Ge (Fd-3m, #227), O interstitial at the 90° Shockley partial dislocation, Burgers vector 1/6⟨112⟩, line along ⟨110⟩, glide plane (111), core structure: glide set, with the single-period reconstruction, one defect per 16.1 Å of line
functional: DFT (r2SCAN)
nearest-neighbor distance of O at the dislocation core, charge state 0: 1.79 Å
q_Löwdin(O) at the dislocation core, defect charge q = 0: -0.72 e
core-centre distance of the minimum-energy site, charge 0: 1.1 Å
Voronoi excess volume, before segregation, of its most favourable core site at charge 0: 1.8 %

surface reaction CH3OH* → CH2OH* + H* on the (211) face of rhodium at an initial methylcyclopentadienyl (MeCp) coverage of 1.7 nm⁻², in-plane cell area 1.78 nm²
functional: optB88-vdW//rev-vdW-DF2
remark: the same calculation in rev-vdW-DF2 missed its lab check on clean surfaces' barriers; the layer has a lower arrangement that the search missed
forward activation barrier from the adsorbed reactant: 0.67 eV
transition-state energy relative to the separately adsorbed products: 0.93 eV

clean Mo(110) surface, band of the C-H stretch of CH3 bonded to Mo and Si (the highest in wavenumber of 3 such; 2 modes per cell) at the reacting site before the step F* + SiMe3* → SiMe3F (earlier: SiMe3F dissociates at its bond to F), in-plane cell area of 1.1 nm²
functional: r2SCAN+rVV10
remark: not checked against measurements
surface-normal component of the infrared intensity per cell: 6.2 km/mol

bare zinc-blende ZnS(110), surface S atom (bonded to 3 Zn, and to Mo of the adsorbate; 0.2 Å below the adsorbate-free surface's top heavy atom) beside intact adsorbed MoO2Cl2, surface concentration Γ = 0.82 nm⁻²
functional: r2SCAN on r2SCAN+rVV10 geometries
ground-state Bader charge of S: -0.91 e
Bader charge on S in the core-hole state, including the charge of the hole: -0.60 e

gas-phase dissociative electron attachment e⁻ + PtMe2(PMe3) → PtMe(PMe3) + CH3⁻
functional: B2GP-PLYP-D3(BJ)//ωB97X-D3(BJ)
remark: not checked against measurements
reaction threshold energy from thermochemistry at 0 K: 2.62 eV

bare α-Al2O3(0001), C atom (bonded to 3 H and N; one of 8 alike) of intact adsorbed Zr(NMe2)4, coverage 0.73 per nm²
functional: PBEsol ΔSCF on r2SCAN+rVV10 geometries
remark: not checked against measurements
C 1s core-level binding-energy shift relative to C bonded to 3 H and N in gaseous Zr(NMe2)4, averaged over 8 such atoms: -0.22 eV

alpha-quartz SiO2 (P3221), C on Si's site next to Mg on Si's site, in its lowest form at each charge
functional: DFT (r2SCAN)
remark: the supercell may bias an open shell's anisotropy; not checked against measurements
∂E^f/∂ε_biax, (001) plane, tensile ε > 0, q = -1, E_F = VBM: -80 meV/%
dE_f/dε for uniaxial stress ∥ [100] (ε > 0 in tension, q = -1, E_F = E_VBM, min. over orientations): -48 meV/%
max. dE_f/dε over orientations (uniaxial stress ∥ [100], tensile ε > 0, q = -1, E_F = E_VBM): -6 meV/%

the reaction CH3CH2I* → CH2CH2I* + H* on Ru(0001) precovered with 5.9 Cl per nm², 1.02 nm² cell
functional: rev-vdW-DF2
remark: the barrier may be too high, as the path starts above the reactants' lowest state
d_TS(C-H), breaking bond: 1.59 Å
absolute value of the transition-state imaginary frequency, frozen slab: 897 cm-1
q_Bader(ads) at the TS: 0.06 e
zero-point energy contribution to the forward activation barrier: -0.16 eV

bare Cu(111), band of the bend of CH bonded to two C and Cu (mixed with the bend of CH bonded to two C; the 2nd highest in wavenumber of 8 such; one mode per cell) at the reacting site after the step RuCp2 → Ru(C5H5)* + C5H5*, 0.9 nm² cell
functional: r2SCAN+rVV10
remark: such values missed their lab check in r2SCAN+rVV10; the product may have lower forms
harmonic wavenumber: 1257 cm-1
harmonic frequency of the deuterated isotopologue (D replacing H): 984 cm-1

SiF3–OSi(OH)3 + H2O (aqueous Si–O cleavage, SiO2 cluster model), +2 explicit H2O, pure H2O, associative
functional: PBE0-D3(BJ)/SMD//B3LYP-D4
remark: this method missed its lab check
largest free energy barrier at 25 °C measured from the reactants or any preceding minimum: 34.6 kJ/mol
log10 of the per-bond transition state theory rate in s⁻¹ at 25 °C in pure H2O: 6.7

Al3GaP4 (P-43m, #215), Ni interstitial, chemically ordered alloy
functional: DD-RSH-CAM
remark: a lower state may be missing; a further charge may be stable; this method missed its lab check
maximum stable charge state: 2 e
minimum stable charge q_min: 0.00 e

reaction Ti(N(CH3)2)3(Cp)* → Ti(N(CH3)2)2(Cp)* + N(CH3)2* on Si-terminated C54-TiSi2(111) precovered with 7.7 CH3 per nm², in-plane cell area 1.82 nm²
functional: optB88-vdW//rev-vdW-DF2
remark: the same calculation in rev-vdW-DF2 missed its lab check on clean surfaces' barriers; the barrier may be too high, as the path starts above the reactants' lowest state; the surface itself rearranges; the layer rearranges into a higher form than its reference, and a lower one may exist
transition-state energy referenced to the vapour-phase reactant: 1.33 eV

atomic argon (one atom) on freestanding 1L 1H-WSe2 with one vacancy in the top Se sublayer
functional: RPBE-D3(0) on r2SCAN+rVV10 geometries
remark: r2SCAN+rVV10 missed its lab check on the few such cases measured; bonds of the sheet break open; new bonds form within the sheet; partly strain, at r2SCAN+rVV10's lattice constant
E_TS − E_sheet − E_gas for permeation: 9.28 eV
upper-side well-to-transition-state barrier for passage through the sheet: 9.38 eV

O-assisted conversion of cod* into cyclo[CH2CH2CHCHCH2CHCHCH]* + OH* on Pt(111), cod: 1,5-cyclooctadiene
functional: harmonic transition-state theory on RPBE//rev-vdW-DF2
200 °C forward rate constant per site at unit coverages, log10(k/s⁻¹): 2.8
300 °C forward rate constant per site at unit coverages, log10(k/s⁻¹): 4.6
400 °C forward rate constant per site at unit coverages, log10(k/s⁻¹): 5.9
log10 k_b (s⁻¹ per site, unit coverages) at 300 °C: 2.4

Ni(iPr-amd)2* → Ni(CH3CH(CH2)NC(CH3)NCH(CH3)CH3)(iPr-amd)* + H* on Al/Ni-terminated NiAl(110) precovered with 3.0 C2H5 per 100 Å², 1.64 nm² cell, iPr-amd: N,N'-diisopropylacetamidinate
functional: harmonic transition-state theory on r2SCAN+rVV10//rev-vdW-DF2
remark: the same calculation in rev-vdW-DF2 missed its lab check on clean surfaces' barriers; the surface itself rearranges; may be too fast, as any rise to the separated fragments isn't counted
decadic logarithm of the forward rate coefficient in s⁻¹ at 200 °C: -2.6
decadic logarithm of the forward rate coefficient in s⁻¹ at 300 °C: 0.1
decadic logarithm of the forward rate coefficient in s⁻¹ at 400 °C: 2.0

4H-SiC(0001) with one Si–H bond at every outermost Si atom, band of the symmetric C-H stretch of CH3 bonded to N (6 modes per cell) at the reacting site after the step Si-H* + Hf(NMe2)4 → Si-Hf(NMe2)3* + HNMe2, in-plane cell area of 1.0 nm²
functional: rev-vdW-DF2
remark: not checked against measurements; the product may have lower forms
surface-normal component of the infrared intensity per cell: 45 km/mol

Y at the Mo(110)/α-Al2O3(0001) coincidence interface with Al-terminated α-Al2O3, one solute atom per 0.77 nm², with Al2O3 strained 2.4% and -3.9% to fit a 11:4 surface-cell match at 7.1° rotation
functional: RPBE
remark: not checked against measurements; an idealized interface, with no sites tried inside the Al2O3; the cell's two interfaces act on each other across the thin layer
segregation energy at the most stable site, relative to a substitutional site in bulk Mo (negative = favorable segregation): -3.37 eV

unfunctionalized AlN(10-10), ordered monolayer of the carboxylic acid C13H23F3O2 (R-COOH → RCOO* + H*, R = 12,12,12-trifluorododecyl, H* on a surface anion), molecular coverage 4.32 nm⁻², 2 per periodic cell
functional: r2SCAN+rVV10 on rev-vdW-DF2 geometries
remark: this kind of calculation missed its lab check; such changes were mostly too negative
vacuum level shift ΔE_vac on coating, excluding band bending: 0.38 eV

m-O2Zr, Y atom occupying a Zr lattice site adjacent to a N atom occupying an O lattice site, C1-symmetric defect at the 3-fold O site, q = +1
functional: HSE06 at r2SCAN's lattice
d(N–O) at the defect: 1.371 Å

amorphous Ga-Zn mixed oxide with a molar Ga-to-Zn ratio of 1:5, Zn atom (bonded to 4 O at 1.92 to 2.08 Å) (the lower in coupling of 2 such), quenched sample no. 4, free of defects
functional: r2SCAN with semicore states
remark: such values missed their lab check; a learned potential made the glass
⁶⁷Zn C_Q: -23.4 MHz

slab of Si0.5Ge0.5(100)-(2×1) with one Cl at each end of every surface dimer, one impact of a neutral 35 eV Ar atom, incidence angle 0° from the normal, aiming point displaced 0.1 Å from the centre of the widest gap between the outermost atoms, closest approach of the incident line 1.85 Å to Ge 1.2 Å down and 0.23 Å to Ge 2.5 Å down from the top, substrate temperature 0 K, depths taken below the uppermost host atom, with negative values above it
functional: r2SCAN molecular dynamics
remark: one trajectory, not a mean
distance from the projectile to the nearest atom at 31.3 fs: 2.67 Å
distance from the projectile to the nearest atom at 36.4 fs: 2.29 Å
distance from the projectile to the nearest atom at 48.8 fs: 1.46 Å
distance from the projectile to the nearest atom at 51.6 fs: 1.52 Å
distance from the projectile to the nearest atom at 108.8 fs: 3.05 Å
distance from the projectile to the nearest atom at 180.2 fs: 3.18 Å

BN, recoiling N atom, hexagonal BN structure, bonded to 3 B, 192-atom cell at 0 K, at r2SCAN+rVV10's lattice, kicked along [0 -1 1 0.32], 63° from pointing at a bonded neighbour, on a line that passes 1.2 Å from the B atom 2.6 Å ahead, one trajectory after a recoil of 24.8 eV
functional: r2SCAN molecular dynamics
kinetic energy of the primary knock-on atom at 27.12 fs: 1.34 eV
kinetic energy of the primary knock-on atom at 38.7 fs: 1.34 eV
kinetic energy of the primary knock-on atom at 58.19 fs: 0.97 eV
kinetic energy of the primary knock-on atom at 86.5 fs: 0.26 eV
kinetic energy of the primary knock-on atom at 129.66 fs: 0.12 eV

HCl adsorbed on Ni-terminated δ-Ni2Si(100) (axes b < a < c) precovered with 15.3 Si per nm², 1.05 nm² cell
functional: rev-vdW-DF2
intramolecular Cl–H bond length of the adsorbed species: 1.34 Å

GaN(0001) with 75 % Cl coverage relative to top-layer Ga, reaction Ga* + Cl* + CH3SH(g) → Ga(SCH3)* + HCl(g) at a top Ga atom (originally bonded to 3 N and 2 Cl), surface area of 1.05 nm² per cell
functional: rev-vdW-DF2//r2SCAN+rVV10
remark: not checked against measurements; the polar slab has an unscreened field
ligand-uptake reaction energy: -0.12 eV

Al_Hf in an amorphous-HfO2 stack with TiN(001) electrodes on both sides, 6-fold O-coordinated site in a-HfO2, 5.2 Å from the electrode's outermost plane at interface 1, 8.6×10¹³ cm⁻²
functional: DFT (r2SCAN)
remark: one site in one model; not checked against measurements
defect formation energy with E_F at the electrode's Fermi level, referenced to bulk fcc Al and hcp Hf: 0.45 eV

hydroxylated (0001) surface of wurtzite ZnO with 5.6 bridging OH groups per nm², N atom (in C4H12GaN2; bonded to 2 C and Ga, and to Zn of the surface) of the adsorbed product of the step O-H* + Ga(NMe2)3 → O-Ga(NMe2)2* + HNMe2, surface concentration Γ = 0.92 nm⁻²
functional: PBEsol ΔSCF on r2SCAN+rVV10 geometries
remark: its lab check passed, but had no case like this; the slab has an unscreened polarization field; the slab's own field lowers the top's lines by roughly 0.2 eV against the substrate's; the product may have lower forms
E_B(N 1s) (adsorbate-free surface E_vac = 0, calibrated to one experimental line): 401.89 eV

Al2O3 on 4H-SiC(0001), Al atom (bonded to 1 H at 1.76 Å and 4 O at 1.78 to 1.96 Å; bonded to the added H; 1.6 Å into the amorphous Al2O3 from the interface at the Si face (0001) of 4H-SiC) at interstitial H (charge -1; 2.8 Å into the amorphous Al2O3 from the interface at the Si face (0001) of 4H-SiC) in a stack
functional: PBEsol ΔSCF on HSE06 geometries
remark: atoms' shifts narrowly missed their lab check; one small model of the interface; includes a wider rearrangement of the stack; atoms move off their sites; the frozen core made Al's shifts 12% off in test molecules
E_B − ⟨E_B⟩ for Al 2p (average taken inside the amorphous Al2O3 without the defect): -0.94 eV
ΔE_init(Al 2p) relative to the mean binding energy inside defect-free a-Al2O3: -0.63 eV
total minus initial-state Al 2p BE shift, both measured from the mean line inside the amorphous Al2O3 with the defect absent: -0.31 eV

hydroxylated (-111) face of monoclinic-phase HfO2 with singly coordinated OH at 2.3 nm⁻² and bridging OH at 2.3 nm⁻², band of the rock of CH3 bonded to In (the lower in wavenumber of 2 such; 2 modes per cell) at the reacting site after the step O-H* + InMe3 → O-InMe2* + CH4, in-plane cell area of 1.3 nm²
functional: DFT-PBEsol
remark: not checked against measurements; another conformer than in r2SCAN+rVV10; noisy force constants; the product may have lower forms; rough, from few k-points
IR intensity per cell summed over both in-plane directions: 120 km/mol

amorphous 3:1:2 indium-gallium-zinc oxide, In atom (bonded to 5 O and 1 H; to 6 O without the defect; 2.00 Å from the defect) at an O vacancy with one H 4.4 Å away (charge -1; as H on metal; the missing O was bonded to 3 In; the metals nearest to the vacant site are In at 1.5 Å, In at 2.2 Å, Ga at 2.5 Å, In at 2.7 Å and In at 3.5 Å)
functional: LAK on r2SCAN geometries
remark: such values missed their lab check, which had only other elements; a learned potential made the glass; it may ionize in a larger cell; metals trap two of the electrons, and in HSE06 such forms are almost never as stable as charge +1; includes a lasting rearrangement of the glass
nuclear quadrupole interaction constant C_Q(¹¹⁵In): 144 MHz

O vacancy near the o-HfO2(100)/a-Al2O3 interface, 1.3 Å into the amorphous Al2O3 from interface 1, at a site bonded to 3 Al, Fermi level at the VBM of orthorhombic HfO2, against O2 molecules
functional: DFT (r2SCAN)
remark: one site in one model; includes a wider rearrangement of the stack; not converged with the cell's size; a lower structure may be missing; not checked against measurements
formation energy of the +2 charge state: 0.54 eV

the reaction ZrHCpCl2* + H* → ZrCpCl2* + H2* on Al-terminated D023-ZrAl3(110)
functional: optB88-vdW//rev-vdW-DF2
remark: the same calculation in rev-vdW-DF2 missed its lab check; a lower minimum lies just before the saddle
ΔE‡ from the separately adsorbed reactants: 1.53 eV

NH2/NH-terminated β-Si3N4(0001) (6.0 NH2 nm⁻², 6.0 NH nm⁻²), band of the rock of NH2 bonded to Hf and Si (mixed with the twist of NH2 bonded to Hf and Si; one mode per cell) at the reacting site after the step N-H* + HfI4 → N-HfI3* + HI, in-plane cell area of 1.5 nm²
functional: rev-vdW-DF2
remark: such values missed their lab check in r2SCAN+rVV10; the product may have lower forms; less sure, as it couples to atoms that were held
harmonic wavenumber: 685 cm-1